Calculated properties

When the bond scission of adsorbed NH3 that gives NH2* and H* on molybdenum (110) is calculated with RPBE//rev-vdW-DF2, the E_TS − E_IS, with the adsorbed reactant as initial state is 0.92 eV and the E_TS − E(gas-phase reactant) is 0.26 eV.
We ran HSE06-D3(BJ)//r2SCAN+rVV10 on (cyclopentadienyl)trimethoxohafnium adsorbed on a-Ta2O5 with a surface OH coverage of 4.7 per nm² (in-plane cell area 1.27 nm²) (remark: not checked against measurements; includes a rearrangement of the surface; one patch of a glass that a learned potential made; the slab has a lower form) and found that its adsorption energy for molecular (undissociated) adsorption, negative if favorable is -2.35 eV.